DFT-HSE06 run on 2H-WS₂ (P6₃/mmc), Rh dopant on a W site finished: distance from the Rh atom to its nearest neighbour, S (charge -2) = 2.28 Å, displacement of the Rh atom from the lattice site (charge -2) = 0.62 Å